Simulation summary

amorphous InGaZnO4 (cooled at 3 K/ps), O atom (bonded to 2 In, 1 Ga and 1 Zn; 3.70 Å from the defect) at an O vacancy holding one H (charge -1; as H on metal; the missing O was bonded to 1 In, 1 Ga and 2 Zn; nearest metals Ga at 1.7 Å, Zn at 1.9 Å, In at 2.4 Å, Zn at 2.5 Å and Ga at 3.5 Å) by r2SCAN meta-GGA (remark: not checked against measurements; a learned potential made the glass; it may ionize in a larger cell; metals trap two of the electrons, and in HSE06 such forms are almost never as stable as charge +1; without the cell's charged background, about 0.2 eV higher per unit of positive charge; with the core hole its sign may differ) => initial-state O 1s binding-energy shift (relative to its element's mean in the defect-free film) 0.65 eV, initial-state O 1s binding-energy shift (relative to the same atom without the defect) -0.04 eV